Computed values

DFT-LDA predicts that GaAl5P3Sb3 (Cm) has a formation energy of -0.26 eV per atom.
r²SCAN+rVV10 gives Sn8SSe4Te3 (Pm) a harmonic average of the effective mass of holes over crystal directions of 0.438 mₑ.
RPBE predicts that Ru3PtNi3Ge4 (P3m1) (remark: doubtful: it includes the strain energy of another functional's geometry) has a formation energy of -0.03 eV per atom.
DFT (PBE) gives InBP2 (P-4m2) a lowest zone-center optical phonon frequency (negative if imaginary) of 115.2 cm-1.
DFT-LDA gives BiAlSb2Te6 (R3m) a computed band-gap energy of 0.00 eV.
PW91 gives Pb2SbTaO6 (P4/mmm) (under 8 GPa pressure) a computed band-gap energy of 0.00 eV.
HSE06 hybrid DFT predicts that Al5InN6 (P31m) has a computed band-gap energy of 4.20 eV.
DFT (PBE) gives LuOCl (P4/nmm) a crystal density of 6.500 g/cc, an average nearest-neighbor distance ⟨d_NN⟩ of 2.472 Å, a lattice parameter along the a axis of 3.738 Å and an average distance from the Lu site to its 4 nearest neighbors of 2.190 Å.
PET-OMAD-S (machine-learned potential) gives cubic perovskite PbMoO3 (Pm-3m) a lowest zone-center optical phonon frequency (negative if imaginary) of 31.64 cm-1.
GLLB-SC gives argutite (GeO2) (uniaxial strain ∥ [100]: -0.8%) a harmonic average of the effective mass of holes over crystal directions of 1.637 mₑ.
r²SCAN+D3(BJ) predicts that Sb4S3Se3 (Pm) (uniaxial ε_[010] = +1%, ε_⊥ = 0) has a harmonic average of the effective mass of holes over crystal directions of 0.894 mₑ.
r²SCAN+SOC gives InBiS2 (P-6m2) (under 6 GPa pressure) a mean atomic volume of 24.7 Å³/atom.